First-principles data

[r²SCAN] Bi4Si3O12 [I-43d], at 600 K: lattice thermal conductivity = 1.5 W/(m K), isotopically pure lattice thermal conductivity = 1.5 W/(m K), lattice thermal conductivity in 100 nm grains = 1.2 W/(m K), lattice thermal diffusivity = 0.58 mm²/s, isochoric heat capacity = 2.58 MJ/(m³ K), heat capacity weighted anharmonic linewidth percent of frequency = 5.2
[r²SCAN] Zn3Zr3C [#227]: plasma energy = 1.8 eV, root mean square Fermi speed = 0.15 ×10⁶ m/s, states of both spins at Fermi level = 0.87 per eV per atom, electron phonon coupling lambda = 0.66, transport electron phonon coupling = 0.70, phonon energy below which half of the transport coupling lies = 19 meV